Y2Co3NiP4 in P-4m2, No. 115 was studied in DFT-r2SCAN, where its nearest neighbours (Co–P) equals 2.20 Å, its nearest neighbours (Ni–P) equals 2.32 Å and its nearest neighbours (Y–P) equals 2.95 Å.

Within DFT-r2SCAN, Sc4AsP2S in P2/m, No. 10 is found to have an energy of formation of -1.82 eV/atom.

Sc5Mg2Rh2In in P4/mbm was studied in DFT-r2SCAN, where its field gradient Vzz (Mg) equals 0.60 ×10²¹ V/m², its field gradient's asymmetry (Mg) equals 0.90, its quadrupole coupling size (Mg) equals 2.89 MHz, its highest NQR line (Mg) equals 0.777 MHz, its field gradient Vzz (Rh) equals 9.01 ×10²¹ V/m² and its field gradient's asymmetry (Rh) equals 0.49.

Within DFT-r2SCAN, Fe2NiCuN in P4/mmm is found to have a field gradient Vzz (Cu) of 1.18 ×10²¹ V/m², a field gradient's asymmetry (Cu) of 0.42, a quadrupole coupling size (Cu) of 6.30 MHz, a highest NQR line (Cu) of 3.24 MHz, a field gradient Vzz (N) of 1.07 ×10²¹ V/m² and a field gradient's asymmetry (N) of 0.66.

CaAu4ZnAl2 in R-3m was studied in DFT-r2SCAN, where its permittivity at 633 nm (ε1) equals -13 and its permittivity at 633 nm (ε2) equals 15.

elemental manganese (Mn) in Cmcm, No. 63 was studied in DFT-r2SCAN, where its states at the Fermi level equals 0.53 per eV per atom.

NiPt in I4/mmm, No. 139 was studied in DFT-r2SCAN, where its magnetisation equals 0.53 T and its spin polarisation at Fermi level equals -62 %. Experiment gives NiPt (disordered, Fm-3m) a saturation moment per atom of 0.25 μB (disordered, vibrating sample magnetometer).

gamma-manganese(IV) oxide in C2/m, No. 12 was studied in r²SCAN+U, where its gap slope with pressure equals 7.0 meV/GPa, its theoretical gap slope with log volume equals -1.19 eV, its theoretical least direct gap slope with log volume equals -1.83 eV, its log moment slope with log volume equals 0.46 and its hydrostatic bulk modulus equals 172 GPa. In experiments on MnO2 (pyrolusite, P42/mnm), the bulk modulus is 260 GPa (isothermal).

RbNaY2F8 in Pmmm was studied in r²SCAN shifted to the HSE06 gap, where its refractive index at long wavelengths equals 1.47, its electronic permittivity equals 2.16, its refractive index at 589 nm equals 1.48, its birefringence at long wavelengths equals 0.007, its birefringence at 589 nm equals 0.007 and its Abbe number equals 96.

Within DFT-r2SCAN, Sc2MgCSb in P4/mmm, No. 123 is found to have a states at the Fermi level per eV per atom of its element (Sc 3d) of 0.73, a states at the Fermi level per eV per atom of its element (C 2p) of 0.091, a states at the Fermi level per eV per atom of its element (Sb 5s) of 0.011 and a states at the Fermi level per eV per atom of its element (Sb 5p) of 0.055.

Within r²SCAN+rVV10, BaH2I in Amm2, No. 38 is found to have an energy of formation of -1.07 eV/atom.

ZrNbAg in P4/nmm, No. 129 was studied in DFT-r2SCAN, where its permittivity at 633 nm (ε1) equals 3.9 and its permittivity at 633 nm (ε2) equals 27.

Within DFT-HSE06, Ca2LaUO6 in Pc, No. 7 is found to have a sizes of the largest moments within atomic spheres (U) of 0.86 μB.

Within DFT-r2SCAN, the 237Np Mössbauer spectrum of La3Y2NpN6 in C2/m is found to have an isomer shift against NpAl2 (Np) of -11 mm/s.

Within DFT-r2SCAN, ordered Zr0.5Ti1.5Bi in C2/m, No. 12 is found to have a net moment of 0.00 μB/atom.

C6H7ClN4O2 in C2/c, No. 15 was studied in r²SCAN+rVV10, where its mean Bader charge (C) equals 0.68 e, its mean Bader charge (H) equals 0.08 e, its mean Bader charge (O) equals -0.51 e, its mean Bader charge (N) equals -0.88 e and its mean Bader charge (Cl) equals -0.14 e.